1. cubic perovskite barium zirconate, neutral O vacancy defect, supercell of 40 atoms: DFT-HSE06 (remark: doubtful: the step to a band edge, which was taken from another method's bands, may not hold here) calculated gap between filled and empty levels 0.425 eV
2. BaTiO3 (space group Amm2), Ni substituting for Ti, 25% Ni: DFT-HSE06 calculated gap between filled and empty levels 1.729 eV
3. Ca2OSb2Sr2 (space group Imm2), neutral O vacancy defect, supercell of 35 atoms: B3LYP+D4 calculated gap between filled and empty levels 1.180 eV
4. CaGa2P2 (space group P63/mmc), neutral native Ca interstitial, supercell of 30 atoms: DFT-PBE calculated gap between filled and empty levels 0.000 eV
5. ordered PbZr0.5Ti0.5O3 (space group Pmm2), In dopant on a Pb site, 1 of 6 replaced: HSEsol calculated gap between filled and empty levels 1.167 eV, net spin moment of the cell 1 μB, largest spin moment on one atom 0.168 μB
6. ordered Sn0.375Ge0.625 (space group P3m1), neutral Sn vacancy defect (next to 4 Sn), supercell of 32 atoms: DFT-PBEsol calculated gap between filled and empty levels 0.000 eV
7. S4SnZr (space group P2/m), Se dopant on a S site (next to 2 Sn and 1 Zr), 1 of 16 replaced: DFT (LDA) calculated gap between filled and empty levels 0.000 eV
8. ordered In0.25Ga0.75Te0.5S0.5 (space group P3m1), neutral S-on-Te antisite defect (site 1 of 2), supercell of 32 atoms: DFT (LDA) calculated gap between filled and empty levels 0.165 eV